Task: estimate the r2SCAN+rVV10 result for Cs$_{2}$HgH$_{2}$Br$_{6}$ [C2/m].
Answer: hole mass along the b-axis 0.64 m₀, hole effective mass at 5° from the c axis 3.2 m₀ and hole mass 5° off the bc-plane normal 32 m₀

Q: What does r2SCAN+U give for Li2TlCrF6 [C2/c]?
A: The hole mass along the b-axis is 3.7 m₀, the hole mass 25° off [10$\bar{1}$] is 8.5 m₀ and the hole mass 7° off [101] is 9.7 m₀.

Q: What does DFT (r2SCAN) give for LiYb(CN$_{2}$)$_{2}$ [Pbcn]?
A: The m$_{h}$* along c is 1.6 m₀, the hole mass along the b-axis is 1.9 m₀ and the hole effective mass along the a axis is 1.9 m₀.

Task: estimate the r2SCAN+rVV10 result for C$_{9}$H$_{13}$NO$_{6}$ [P2$_{1}$].
Answer: hole mass along the b-axis 2.7 m₀

Task: estimate the r2SCAN+rVV10 result for Cs$_{3}$SrPb$_{2}$Cl$_{9}$ [P$\bar{3}$m1].
Answer: hole effective mass in the ab plane 0.66 m₀ and m$_{h}$* along c 0.67 m₀

Q: What does DFT (r2SCAN) give for MgRuO$_{4}$ [P2/c]?
A: The hole mass along the b-axis is 4.2 m₀, the m* of holes at 11° from the normal to (001) is 7.2 m₀ and the hole eff. mass (11° from a) is 20 m₀.

Task: estimate the DFT (r2SCAN) result for Zr6CCl14 [Cmce].
Answer: hole effective mass along the a axis 1.7 m₀, m$_{h}$* along c 2.2 m₀ and hole mass along the b-axis 14 m₀

Task: estimate the DFT (r2SCAN) result for Rb$_{2}$Li$_{14}$Pd$_{3}$O$_{14}$ [Immm].
Answer: hole effective mass along the a axis 4.0 m₀, hole mass along the b-axis 5.1 m₀ and m$_{h}$* along c 40 m₀